First-principles data

1. WVC2 (space group P3m1): PET-OMat-S (machine-learned potential) frequency of the lowest Γ-point optical mode (negative values denote imaginary frequencies) 37.86 1/cm
2. tantalum niobium molybdenum phosphide (Ta2NbMoP4) (space group P3m1), +3% biaxial strain in the (0001) plane: AM05 calculated E_gap 0.00 eV
3. gallium indium nitride (Ga2InN3) (space group R3): AM05 (remark: doubtful: it includes the strain energy of another functional's geometry) formation energy -0.28 eV/atom
4. Ir2Se3 (space group Pbcn), +3% biaxial strain in the (001) plane: PBEsol cell length a 9.149 angstrom, cell length b 6.509 angstrom, c-axis length 6.284 angstrom, calculated density 11.03 g/cm³, average nearest-neighbor distance ⟨dNN⟩ 2.472 angstrom, minimum distance from Ir to its nearest neighbors 2.450 angstrom
5. tantalum chromium carbide (Ta2CrC3) (space group Immm): revPBE average DOS within approximately ±0.2 eV of the Fermi level 0.320 states/eV per atom, DOS spin polarization near EF 11.92 %, highest spin moment of any atom 2.038 μB
6. palladium niobium selenide (Pd3Nb2Se8) (space group Pbam), +2% biaxial strain in the (001) plane, other dimensions held: PET-MAD-S 1.6 (machine-learned potential) strain energy Es 2.454 meV/atom, half-trace of the in-plane stress tensor (compression negative) 0.905 GPa
7. CdI2-type HfS2: r2SCAN effective mass of electrons 0.61 m₀
8. Mn3Co3Pt2 (space group P4mm), -2% biaxial strain in the (001) plane: LDA (remark: not the ground state) net spin moment 1.82 μB/atom
9. PbTe, sheet: LAK calculated E_gap 1.72 eV
10. wolframite-type ScNbO4 (space group P2/c): PBEsol mean distance between the scandium site and the 8 closest atoms 2.376 angstrom
11. Hg3Mg2STe4 (space group Cm): PET-MAD-S 1.6 (machine-learned potential) formation energy -0.60 eV/atom
12. half-Heusler BiPtDy: r2SCAN average DOS within approximately ±0.2 eV of the Fermi level 2.544 states/eV per atom, mean carrier speed at the Fermi energy 0.504 10⁵ m/s, DOS spin polarization near EF -94.06 %, highest spin moment of any atom 4.845 μB
13. cobalt palladium nickel germanide (CoPd2NiGe4) (space group Pm): PBEsol cell length a 5.560 angstrom, cell length b 3.424 angstrom, c-axis length 6.057 angstrom, calculated density 8.944 g/cm³, average nearest-neighbor distance ⟨dNN⟩ 2.394 angstrom, conventional-cell β 90.12 °
14. SnSiO4 (space group Cmmm), on the lattice of TiSiO4: HSEsol calculated lowest direct bandgap 4.627 eV
15. AlGe2TaO6 (space group P4/mmm), at 10 GPa: PBEsol cell length a 3.807 angstrom, c-axis length 7.529 angstrom, calculated density 6.834 g/cm³, average nearest-neighbor distance ⟨dNN⟩ 1.981 angstrom, minimum distance from O to its nearest neighbors 1.807 angstrom, longest O bond length in the first coordination shell 1.958 angstrom
16. La-Cu compound LaCu2 (space group P6/mmm), at 1.5 GPa: PBEsol average DOS within approximately ±0.2 eV of the Fermi level 0.593 states/eV per atom, mean carrier speed at the Fermi energy 5.491 10⁵ m/s, ħω_p (directional average) 5.331 eV, bare in-plane plasma frequency ωp,ab 5.744 eV, unscreened plasma frequency along c 4.391 eV, ρ0λ averaged over transport directions 10.80 10⁻¹⁶ Ω m²